Simulation summary

r2SCAN meta-GGA gives the (102) surface of CeMo2Si2C (P4/mmm) a surface energy γ of 2.0 J/m².
r2SCAN meta-GGA gives the (131) surface of BaYCuSe3 (Cmcm) a surface energy γ of 0.6 J/m².
r2SCAN meta-GGA predicts that a (210) slab of Ga2Al4O8(O2) (Pnnm, #58) (remark: perhaps lowered by a distortion) has a surface energy γ of 1.3 J/m².
r²SCAN+rVV10 gives the Cs2PSe5 (02-1) surface (P-1, #2) (remark: perhaps lowered by a distortion) a surface energy γ of 0.3 J/m².
r²SCAN+U predicts that the (0001) surface of NiTiF6 (R-3) has a surface energy γ of 0.5 J/m².
r²SCAN+rVV10 gives the Al4SnSb2Se (110) surface (I-42m, #121) a surface energy γ of 0.7 J/m².
DFT (PBEsol) predicts that a (041) slab of yttrium chromium boride (YCrB4) (Pbam, #55) has a surface energy γ of 2.9 J/m².
r²SCAN+rVV10 gives the Hg4Te3S (113) surface (P-4m2, #115) a surface energy γ of 0.3 J/m².
r2SCAN meta-GGA gives a (11-23) slab of lutetium iron boride (LuFe4B) (P6/mmm, #191) a surface energy γ of 2.5 J/m².
r2SCAN meta-GGA predicts that a (113) slab of Ta-Mn-Pd compound TaMnPd6 (P4/mmm, #123) has a surface energy γ of 1.8 J/m².
r²SCAN+rVV10 gives the BaGeTeO6 (10-11) surface (P312, #149) (remark: may be polar) a surface energy γ of 1.0 J/m².
r2SCAN meta-GGA gives the Hf (100) surface (Im-3m, #229) a surface energy γ of 1.6 J/m².
r2SCAN meta-GGA predicts that a (110) slab of calcium rhodium silicide (CaRhSi2) (Cmcm, #63) has a surface energy γ of 1.1 J/m².
r2SCAN meta-GGA predicts that the β-TeO3 (01-15) surface has a surface energy γ of 1.6 J/m².
r²SCAN+rVV10 gives the BaAu2SiSe4 (011) surface (C2221, #20) a surface energy γ of 0.4 J/m².
r²SCAN+rVV10 gives the (100) surface of PbSc2Te4 (C2/m) a surface energy γ of 0.3 J/m².
r²SCAN+rVV10 predicts that a (11-20) slab of cobalt aluminum germanide (CoAl6Ge2) (P-62m, #189) (spin-restricted) has a surface energy γ of 1.2 J/m².
r2SCAN meta-GGA predicts that the (110) surface of CoBe4 (I4/m) (no spin) has a surface energy γ of 2.0 J/m².
r²SCAN+rVV10 gives a (310) slab of kravtsovite (PdAg2S) a surface energy γ of 1.0 J/m².
r2SCAN meta-GGA gives the (111) surface of VB3 (C2/m) a surface energy γ of 2.6 J/m².
r2SCAN meta-GGA gives the AuCu3-type MgPd3 (111) surface a surface energy γ of 1.4 J/m².
r2SCAN meta-GGA predicts that the (001) surface of Li2MgIn8 (P4/mmm) has a surface energy γ of 0.5 J/m².
r²SCAN+rVV10 predicts that a (001) slab of strontium cadmium phosphide (Sr2CdP2) (Cmc21, #36) (remark: may be polar) has a surface energy γ of 0.9 J/m².
r2SCAN meta-GGA gives the (101) surface of HfZr2N4 (Pnma) a surface energy γ of 1.8 J/m².
r2SCAN meta-GGA gives a (11-3) slab of hafnium zirconium oxide (HfZr4O) (C2/c, #15) a surface energy γ of 2.0 J/m².
r2SCAN meta-GGA predicts that a (100) slab of lanthanum zinc oxide (La2ZnO4) (Cmce, #64) (remark: may be polar) has a surface energy γ of 2.0 J/m².
r2SCAN meta-GGA predicts that the Sr2La2Cr3MoO12 (111) surface (C2/m, #12) has a surface energy γ of 1.4 J/m².
r2SCAN meta-GGA gives a (012) slab of Mg-Ag-Cd compound MgAg6Cd (Pmm2, #25) a surface energy γ of 1.0 J/m².
r²SCAN+rVV10 predicts that the AgCu2SbS4 (112) surface (I-42m, #121) has a surface energy γ of 0.5 J/m².
r2SCAN meta-GGA predicts that a (101) slab of barium tin phosphide (BaSn2P2) (P42mc, #105) has a surface energy γ of 0.5 J/m².
r2SCAN meta-GGA predicts that a (111) slab of Gd-Sn compound GdSn (Cmcm, #63) has a surface energy γ of 0.8 J/m².
r2SCAN meta-GGA gives a (310) slab of magnesium beryllium telluride (MgBe2Te3) (Cmc21, #36) a surface energy γ of 0.3 J/m².